Simulation summary

rev-vdW-DF2//r2SCAN+rVV10 gives the etch step (*O)3Si(CH3) + HCl(g) → (*O)2SiCl(CH3) + *OH (HCl breaking the Si-O back bond) on α-cristobalite SiO2(101) with 4.9 Si-CH3 per nm² (1.63 nm² cell) (remark: r2SCAN+rVV10 missed its lab check on barriers) an activation barrier relative to the adsorbed reactants of 1.52 eV, an energy of the transition state with respect to the infinitely separated reactants of 1.20 eV and an E_a,rev of 0.55 eV.